At the GW (G0W0@r2SCAN) level, Cu2Se5Sr2Zr (C2/m, #12) (+1.5% uniaxial strain parallel to [010]) shows a theoretical minimum direct band gap of 0.784 eV. At the BEEF-vdW level, Cd3MgS3Se (Pmmm, #47) (remark: doubtful: the gap is so narrow that the bands may be crossed or inverted) shows a theoretical minimum direct band gap of 0.175 eV.